Calculated properties

r2SCAN run on La2Cu5Ge3 (No. 72) finished: L* = 71, CIELAB red-green coordinate a* = 4, b* coordinate in CIELAB colour space = -1, CIELAB chroma = 4
r2SCAN run on Ta4CuB (No. 124) (remark: metallic, and in good metals electrons carry most of the heat) finished: Pugh ratio (K/G) = 1.92, longitudinal sound velocity = 5.07 km s⁻¹, transverse acoustic velocity = 2.81 km s⁻¹, v_m = 3.13 km s⁻¹, Debye temperature T_D = 381 K, minimum lattice contribution to the thermal conductivity = 0.99 W/(m·K)